DFT results

transition-state theory on optB88-vdW//r2SCAN+rVV10 gives the reaction [C2H3O2]* + Mo(CO)6 → [C2H3O2]Mo(CO)5* + CO at a full inhibitor layer of acetic acid (bound by AcOH → C2H3O2* + ½ H2; 5.6 per nm²) on bare TiN(100) surface (surface cell area 1.78 nm², p = 10 Pa) (remark: not checked against measurements; other bonds change too; with estimated vibrations) an Arrhenius activation energy of the reaction from the adsorbed state at 250 °C of 2.27 eV, a log10(k/s⁻¹) from the adsorbed state at 250 °C of -11.2, a decadic logarithm of the reverse reaction rate constant, k in s⁻¹, at 250 °C of 6.0 and a log10 of the reaction probability per impingement at T = 250 °C of -22.8. HSE06-D3(BJ)//r2SCAN+rVV10 gives the reaction [C6H5O3P]H* + Ru(EtCp)2 → [C6H5O3P]Ru(EtCp)* + EtCpH (Ru(EtCp)2 = bis(ethylcyclopentadienyl)ruthenium) at a full inhibitor layer of phenylphosphonic acid (bound by PhPO3H2 + OH* → PC6H6O3* + H2O; 3.4 per nm²) on OH-terminated amorphous SiO2 (4.1 OH nm⁻²) (surface cell area 1.45 nm²) (remark: not checked against measurements; from a constrained structure, not a true saddle; one patch of a glass that a learned potential made; the slab has a lower form) an energy of the transition state with respect to the separated reactants of 1.88 eV and an activation barrier relative to the adsorbed state of 2.64 eV. transition-state theory on optB88-vdW//r2SCAN+rVV10 predicts that the reaction C5H9O2* + H2O → tBuCOOH + OH* at a full inhibitor layer of pivalic acid (bound by tBuCOOH → C5H9O2* + ½ H2; 3.8 per nm²) on clean Ru(0001) surface (surface cell area 1.57 nm², p = 10 Pa) (remark: r2SCAN+rVV10 missed its lab check on layers' densities and losses; the loss may only thin the layer; with estimated vibrations) has a log10(net TOF / s⁻¹) at 150 °C, without competing reactions of -5.0, a log10(net TOF / s⁻¹) at 250 °C, without competing reactions of -2.7, a log10(net TOF / s⁻¹) at 350 °C, without competing reactions of -1.1 and a log10(net TOF / s⁻¹) at 450 °C, without competing reactions of 0.0. ωB97M-V//r2SCAN+rVV10 predicts that the reaction MoOCl4 → MoOCl3* + Cl* on amorphous HfO2 with 6.7 OH per nm² (1.19 nm² cell) (remark: r2SCAN+rVV10 missed its lab check on barriers; a lower path may exist; a proton moves first, over the path's highest saddle; one patch of a glass that a learned potential made; other bonds change too) has a transition-state energy (relative to the separated reactants, after a proton's move) of -1.79 eV. rev-vdW-DF2//r2SCAN+rVV10 gives the reaction Mo(cht)(CO)3 → C10H7MoO3* + H* (by C-H scission; Mo(cht)(CO)3 = tricarbonyl(cycloheptatriene)molybdenum) at a full inhibitor layer of aniline (bound by aniline → C6H6N* + ½ H2; 2.7 per nm²) on bare W(110) (1.48 nm² cell) (remark: not checked against measurements) a ΔEr for forming the adsorbed products from the non-interacting reactants of 0.20 eV. r2SCAN+rVV10 gives HfCl4 adsorbed on a full inhibitor layer of imidazole (bound by imidazole → C3H3N2* + ½ H2; 6.1 per nm²) on clean Cu(111) surface (surface cell area 1.48 nm²) (remark: not checked against measurements) an energy change on adsorption of the intact molecule (negative if bound) of -0.46 eV.